DFT results

GGA-PBEsol run on CoFe (Pm-3m), in tension along [110], other stresses relaxed finished: total magnetization per 2-atom cell under 12.5% tensile strain = 4.46 Bohr magnetons
GGA-PBEsol run on iron (Im3̄m, #229), tensile loading in the [110] direction, uniaxial stress state finished: total magnetization per 1-atom cell under 12.5% tensile strain = 2.26 Bohr magnetons